Computed values

When the (11-20) InGaBP3 surface (P3m1, #156) (5.6-Å-thick slab) is calculated with DFT (PBEsol) (remark: doubtful), the work function is 4.94 eV.
We ran DFT (PBEsol) on the (100) TiCd surface (P4/nmm, #129) (10.0-Å-thick slab) and found that its work function is 3.70 eV.